GGA-PBEsol gives the (100) facet of Fe₂Co (Fmmm) (7.0 Å film) a WF of 4.04 eV. GGA-PBEsol predicts that the (10-10) facet of WN (P6₃mc) (5.0 Å film) has a WF of 4.98 eV. Measurements on WN (phase not stated) find a work function of 5 eV (capacitor top electrode material). optB88-vdW gives the (110) facet of TeSe (P4/mmm) (14.3 Å film) a WF of 4.96 eV. optB88-vdW gives an isolated sheet of MoReSe₄ (Cm) (1 layer) a WF of 4.38 eV. GGA-PBEsol gives the (010) facet of PtPd₃Ni₂Si₃ (Amm2) (15.9 Å film) a WF of 4.78 eV. DFT-LDA gives the (010) facet of ordered Zr₀.₅Ti₀.₅Si₂ (Amm2) (7.2 Å film) a WF of 4.30 eV. DFT-LDA predicts that the (11-20) facet of RuIrCo (P3m1) (3.9 Å film) has a WF of 4.88 eV. DFT-LDA predicts that a (11-20) film of PdAu (about 8 Å thick, with Ag for the outermost Au) has a WF of 5.03 eV.